Simulation summary

compound, case, functional, remark, result
bare TiN(100) slab, "reaction C4H7O* + H2O → butanal + OH* at a full inhibitor layer of butanal (bound by butanal → C4H7O* + ½ H2; 5.6 per nm²), 1.78 nm² cell, gas at 10 Pa", transition-state theory on rev-vdW-DF2//r2SCAN+rVV10, r2SCAN+rVV10 missed its lab check on layers' densities and losses; includes a rearrangement of the surface, "activation energy of the reaction from the adsorbed state, from the local Arrhenius slope at 250 °C 0.57 eV; log k (base 10, k in s⁻¹) for the surface reaction from the adsorbed state at 250 °C 8.3"
amorphous SiO2 with 4.1 OH per nm², "dicarbonyl(cyclopentadienyl)cobalt adsorbed on a full inhibitor layer of bis(dimethylamino)dimethylsilane (bound by SiMe2(NMe2)2 + H* → SiC4H12N* + C2H7N; 2.1 per nm²), less one molecule per cell,, 1.45 nm² cell", ωB97M-V//r2SCAN+rVV10, not checked against measurements; one patch of a glass that a learned potential made; the reference layer relaxed to a lower form; the slab has a lower form, "adsorption energy for molecular (undissociated) adsorption, negative if favorable -0.72 eV"
"chlorinated monoclinic HfO2(-111), with 2.3 terminal Cl and 6.9 bridging Cl per nm²", "methoxo(methyl)bis(methylcyclopentadienyl)hafnium adsorbed, 1.31 nm² cell, gas at 10 Pa", transition-state theory on optB88-vdW//r2SCAN+rVV10, not checked against measurements; includes the strain of a crowded layer, "log10 θeq of the intact molecule at 250 °C, neglecting reactions -6.6"
bare Ru(0001) surface, "HfCl4 adsorbed on a full inhibitor layer of CF3C2H4SH (bound by CF3C2H4SH → C3H4SF3* + ½ H2; 5.7 per nm²), 1.57 nm² cell, gas at 10 Pa", transition-state theory on optB88-vdW//r2SCAN+rVV10, not checked against measurements; with estimated vibrations, "log10 θeq of the intact molecule at 250 °C, neglecting reactions -9.3"
bare Cu(111) surface, "triisobutylaluminium adsorbed, 1.48 nm² cell", transition-state theory on rev-vdW-DF2//r2SCAN+rVV10, this method missed its lab check on desorption, Arrhenius activation energy of molecular desorption at 250 °C 1.38 eV; log10 of the molecular desorption rate constant in s⁻¹ at 150 °C 2.1; log10 of the molecular desorption rate constant in s⁻¹ at 250 °C 5.3; log10 of the molecular desorption rate constant in s⁻¹ at 350 °C 7.4; log10 of the molecular desorption rate constant in s⁻¹ at 450 °C 8.9
bare W(110) surface, "reaction AlEt3 → AlEt2* + Et* (AlEt3 = triethylaluminium) at a full inhibitor layer of aniline (bound by aniline → C6H6N* + ½ H2; 2.7 per nm²), 1.48 nm² cell", rev-vdW-DF2//r2SCAN+rVV10, not checked against measurements; an unconfirmed saddle, "ETS relative to the separated reactants 1.14 eV; ETS − EIS, with the adsorbed state as initial state (IS) 2.28 eV; change in transition-state energy due to the inhibitor (inhibited − uninhibited, most favorable site on each) 3.40 eV"
"Mo(110), with half a layer of O in threefold hollows (2×1)", "reaction MoO2Cl2 → MoO2Cl* + Cl* at a full inhibitor layer of aniline (bound by aniline → C6H6N* + ½ H2; 3.9 per nm²), less one molecule per cell,, 1.82 nm² cell", r2SCAN+rVV10, "not checked against measurements; a higher saddle may lie on the way; the inhibitors move aside, over an unknown barrier", "ETS relative to the separated reactants -0.52 eV; ETS − EIS, with the adsorbed state as initial state (IS) 1.61 eV; change in transition-state energy due to the inhibitor (inhibited − uninhibited, most favorable site on each) 1.61 eV"
"amorphous WO3 with 4.1 OH per nm² (a model of tungsten's native oxide), carrying the product of O-H* + Ru(EtCp)(NC4H4) → O-Ru(EtCp)* + pyrrole", "reaction Ru(EtCp)* + H2 → RuH(EtCp)* + H* (with that H on an atom that held the fragment), 1.46 nm² cell", rev-vdW-DF2//r2SCAN+rVV10, not checked against measurements; one patch of a glass that a learned potential made; the reference surface relaxed to a lower form, ETS relative to the separated reactants 0.88 eV; energy change of reaction from isolated reactants to adsorbed products 0.42 eV
amorphous Al2O3 film surface with an areal OH density of 7.2/nm², "trimethylindium adsorbed on a full inhibitor layer of aniline (bound by aniline + OH* → C6H6N* + H2O; 4.5 per nm²), 1.11 nm² cell", transition-state theory on r2SCAN+rVV10, not checked against measurements; one patch of a glass that a learned potential made; the slab has a lower form; with estimated vibrations, Arrhenius activation energy of molecular desorption at 250 °C 0.41 eV; log10 of the desorption prefactor of the molecularly adsorbed species in s⁻¹ at 250 °C 16.3; log10 of the molecular desorption rate constant in s⁻¹ at 150 °C 11.4; log10 of the molecular desorption rate constant in s⁻¹ at 250 °C 12.4; log10 of the molecular desorption rate constant in s⁻¹ at 350 °C 13.0